Calculated properties

- In$_2$O$_3$:Ge (Ia-3, 6.25% of In sites, [Ge] = 1.9×10²¹ cm⁻³), neutral dopants periodically arranged on sites of symmetry -3 with 6-fold oxygen coordination, undoped lattice constants from r2SCAN, SOC omitted: HSE06 on r2SCAN geometries (remark: not checked against measurements; another form is close in energy, and other methods may prefer it) band velocity relative to the undoped band's (corrected for the array's band folding, at the Fermi surface) 1.03, spectral weight kept by the unfolded band (at the Fermi surface) 96 %, share of the band on Ge (at the Fermi surface) 3.7 %, share of the band on the replaced atom before doping (at the Fermi surface) 3.4 %
- zinc-blende InP (#216), hydrogen-on-phosphorus substitution, q = +2, H relaxed off-site, no electron–phonon scattering, defect density 1e20 cm⁻³: PBEsol (partly with r2SCAN force constants) + T-matrix and Boltzmann transport (remark: the same calculation in r2SCAN missed its lab check on dopants that give free carriers) mean phonon-defect scattering rate from the mass change alone (0.5 THz) 0.0039 ns⁻¹, mean phonon-defect scattering rate from the mass change alone (1 THz) 0.078 ns⁻¹, mean phonon-defect scattering rate from the mass change alone (1.5 THz) 0.73 ns⁻¹, mean phonon-defect scattering rate from the mass change alone (2 THz) 3.3 ns⁻¹, mean phonon-defect scattering rate from the mass change alone (3 THz) 0.54 ns⁻¹
- dissociative attachment process e + ZrF(OH)$_2$ → F + Zr(OH)$_2$⁻ in the gas phase: CCSD(T)//ωB97X-D3(BJ) (remark: not checked against measurements) thermochemical threshold energy at 0 K 6.28 eV
- amorphous gallium-zinc oxide (1:2 Ga:Zn), Ga atom (bonded to 5 O; 3.50 Å from the defect) at interstitial H (charge -1; as H on metal; nearest metals Ga at 1.6 Å, Zn at 1.8 Å, Zn at 2.8 Å, Ga at 2.9 Å and Ga at 2.9 Å): r²SCAN (remark: such values missed their lab check; a learned potential made the glass; usually not the lowest form at this charge; the sign means little, as η is near 1) quadrupole coupling C_Q of ⁷¹Ga -20.4 MHz, field-gradient asymmetry η 0.99
- InGaZnO$_4$ (indium gallium zinc oxide) (#10), vacancy on the gallium sublattice, cation-ordered cell, M = 0 μB at charge -1, M = 1 μB at charge -2, metastable structure in charge state -1: DD-r2SCAN (remark: one charge is never the lowest (negative U); the same atoms are lower as another defect; a lower electronic state was found; such values missed their lab check) vertical emission energy if radiative (electron capture at charge -1) 3.05 eV, vertical photoionization energy (hole release from charge -1) 1.04 eV
- third activated complex formed as the OH⁻ ion breaks the Si–N bond of Si(OH)$_3$-NH$_2$ (a cluster mimicking silicon nitride) in aqueous solution, 1 further explicit water, etchant at 1 mol/L, associative path; at this point: H transfer: B3LYP-D4/C-PCM Si-N distance (bond to the leaving group) 2.046 Å, magnitude of the imaginary frequency 871 cm-1
- the gas-phase dissociative ionization e⁻ + SiH(NH2) → Si(NH2)⁺ + H + 2 e⁻: ωB97M-V//ωB97X-D3(BJ) (remark: not checked against measurements) thermochemical threshold energy at 0 K 9.87 eV
- pristine Al(111), C atom (in C2H6In; bonded to 3 H and In; one of 2 alike) of reacted InMe3 (split into C2H6In (on Al) and CH3 (on Al)), surface concentration Γ = 0.91 nm⁻²: RPBE ΔSCF on r2SCAN+rVV10 geometries (remark: its lab check passed, but had no case like this; other products may be lower) core-level C 1s binding energy (from the Fermi level, calibrated to one measured line) 283.39 eV